Compound, Space group, Method, Result
CaFeVO4, "P2_1/c, No. 14", r2SCAN+U, largest atom-resolved magnetic moment 3.97 μ_B; μ_0M_s 0.00 T; magnetic energy difference ΔE = E_other − EFM (lowest-energy other order) -60 meV per magnetic atom
Ag2CdAt4, "I-42m, No. 121", r2SCAN+rVV10, ρ 7.05 g cm⁻³
PdNbO4, "P2_1/c, No. 14", r²SCAN, largest atom-resolved magnetic moment 0.57 μ_B; μ_0M_s 0.00 T
Fe2NiGa4(101) slab, "I4/mmm, No. 139", r²SCAN, surface energy per unit area 1.5 J/m²